Simulation summary

At the PBEsol+DMFT level, cubic Rb₂MnHgCl₆ [Fm-3m] (remark: not the ground state) shows a calculated energy band gap of 1.47 eV.

According to vdW-DF2, a two-dimensional crystal of monoclinic Cu₂Sb₂Se₅ [C2/m] (thickness 1 layer) has a calculated energy band gap of 0.00 eV.

At the HISS level, the (001) surface of YZr2Ga [Cmcm] (8.3 Å film) shows a calculated energy band gap of 0.00 eV.

At the HSE06 level, LaY2ScO6 [Cm] shows a calculated energy band gap of 5.11 eV.

At the HSE03 level, a (100)-oriented tetragonal YPt₂Cu surface [I4/mmm] (10.2 Å slab) shows a calculated energy band gap of 0.00 eV.

At the PBEsol level, a (100)-oriented tetragonal MgY₂Ga₂ surface [P4/mbm] (11.0 Å slab) shows a calculated energy band gap of 0.00 eV.

According to HISS, a thin film exposing the (10-10) face of CaLa₂Te₃ (~12 Å slab cut parallel to the {211} planes of the cubic parent structure) has a calculated energy band gap of 0.00 eV.

According to HISS, a (100) slab of orthorhombic indium tantalate (InTaO₄) [Cmmm] (13.5 Å slab) has a calculated energy band gap of 2.88 eV.

According to HSEsol, a (001)-oriented tetragonal Pb₈Te surface [I4/mmm] (5.0 Å slab) has a calculated energy band gap of 0.00 eV.

According to HSE06, FeB-type zirconium monosilicide has a calculated energy band gap of 0.00 eV. Experiment gives it a band gap of 0 eV (B27, metallic, no gap).

According to r2SCAN, a (100)-oriented orthorhombic La₂Ni₂Ga surface [Cmmm] (9.8 Å slab) has a calculated energy band gap of 0.00 eV.

According to LDA, monoclinic Zr₂PtS₆ [C2/m] has a calculated energy band gap of 1.10 eV.